DFT results

Formula  Space group  System  Functional  Remark  Bader charge on Ar for defect charge state q = +3 [e]
Al<sub>7</sub>GaN<sub>8</sub>  Cm, No. 8  Ar at an interstitial site (Ar<sub>i</sub>), an ordered alloy  DFT (r2SCAN)  the guest may have taken a host atom's site  -0.14